r2SCAN run on Na5GeP3 (P21/c) finished: highest phonon frequency = 362 cm-1, highest longitudinal phonon frequency at gamma = 362 cm-1, mean phonon frequency = 177 cm-1, Debye temperature of the mean phonon frequency = 340 K, widest phonon gap = 9 cm-1, zero point energy = 33.0 meV/atom
r2SCAN run on Ca5SnS6 (C2/m) finished: highest phonon frequency = 333 cm-1, highest longitudinal phonon frequency at gamma = 333 cm-1, mean phonon frequency = 184 cm-1, Debye temperature of the mean phonon frequency = 352 K, widest phonon gap = 0 cm-1, zero point energy = 34.2 meV/atom
r2SCAN run on CdZr4(PO4)6 (R-3, rhombohedral) finished: highest phonon frequency = 1266 cm-1, highest longitudinal phonon frequency at gamma = 1266 cm-1, mean phonon frequency = 485 cm-1, Debye temperature of the mean phonon frequency = 930 K, widest phonon gap = 282 cm-1, zero point energy = 90.2 meV/atom
r2SCAN run on Ca3C3Se (P1) finished: highest phonon frequency = 1735 cm-1, highest longitudinal phonon frequency at gamma = 1735 cm-1, mean phonon frequency = 360 cm-1, Debye temperature of the mean phonon frequency = 691 K, widest phonon gap = 481 cm-1, zero point energy = 67.0 meV/atom
r²SCAN+rVV10 run on Cu(O2)F (C2221, orthorhombic) (remark: may be too low, without LO-TO splitting) finished: highest phonon frequency = 1192 cm-1
r2SCAN run on Ba4CaCu2O6(CO3) (Amm2, orthorhombic) (remark: Its Cu is formally divalent, but has no moment here. Opposed spins weren't tried, and may lie lower and have a far wider gap, so this state and its values may be false) finished: highest phonon frequency = 1470 cm-1, highest longitudinal phonon frequency at gamma = 1469 cm-1
r2SCAN run on Sr3In2Ge3O12 (Ia-3d, cubic) finished: highest phonon frequency = 786 cm-1, mean phonon frequency = 352 cm-1, Debye temperature of the mean phonon frequency = 675 K, widest phonon gap = 138 cm-1, zero point energy = 65.4 meV/atom, isochoric specific heat at 298 K = 0.426 J/(g K)
r²SCAN+U run on Ni2Ge3O8 (C2/m, monoclinic) finished: highest phonon frequency = 784 cm-1, mean phonon frequency = 412 cm-1, Debye temperature of the mean phonon frequency = 790 K, widest phonon gap = 18 cm-1, zero point energy = 76.6 meV/atom, isochoric specific heat at 298 K = 0.499 J/(g K)
r²SCAN+rVV10 run on Ag2CuAsSe4 (I-4, tetragonal) (remark: has imaginary modes; may be too low, without LO-TO splitting) finished: highest phonon frequency = 256 cm-1
r2SCAN run on Na2TbMoO4(PO4) (Ibca, orthorhombic) finished: highest phonon frequency = 1150 cm-1